Task: estimate the r²SCAN+rVV10 result for t-phase Hf0.5Zr0.5O2 (space group P42/nmc) with 12.5 cation% Lu and 12.5 cation% Ta (zero stress, one Hf12Zr12Lu4Ta4O64 special quasirandom structure (SQS)).
Answer: ECN(Lu) 7.6, mean bond distance of Lu to its bonded neighbours 2.276 Å, ECN(Hf) 6.8, mean bond distance of Hf to its bonded neighbours 2.145 Å, ECN(Zr) 6.6 and mean bond distance of Zr to its bonded neighbours 2.148 Å

Task: estimate the r²SCAN+rVV10 result for vacancy-compensated Lu-doped Pca2₁ ZrO2, Lu on 6.25% of cation sites and vacancies on 1.56% of O sites ((111) film, -2% biaxial strain, one Zr30Lu2O63 SQS).
Answer: ECN(Lu) 6.4, mean bond distance of Lu to its bonded neighbours 2.204 Å, ECN(Zr) 6.7, mean bond distance of Zr to its bonded neighbours 2.130 Å, ECN(O) 3.4 and mean bond distance of O to its bonded neighbours 2.133 Å

Task: estimate the r²SCAN+rVV10 result for t-phase ZrO2 (space group P42/nmc) with 6.25 cation% Lu and 6.25 cation% Ta (zero stress, one Zr28Lu2Ta2O64 special quasirandom structure (SQS)).
Answer: ECN(Lu) 7.6, mean bond distance of Lu to its bonded neighbours 2.275 Å, ECN(Zr) 6.7, mean bond distance of Zr to its bonded neighbours 2.153 Å, ECN(Ta) 4.9 and mean bond distance of Ta to its bonded neighbours 1.961 Å

Q: What does r²SCAN+rVV10 give for Lu-doped monoclinic Hf0.5Zr0.5O2 (P21/c) with Lu on 12.5% of cation sites and charge-compensating vacancies on 3.12% of O sites (zero stress, one Hf14Zr14Lu4O62 special quasirandom structure (SQS))?
A: The ECN(Lu) is 6.5, the mean bond distance of Lu to its bonded neighbours is 2.221 Å, the ECN(Hf) is 6.5, the mean bond distance of Hf to its bonded neighbours is 2.117 Å, the ECN(Zr) is 6.6 and the mean bond distance of Zr to its bonded neighbours is 2.136 Å.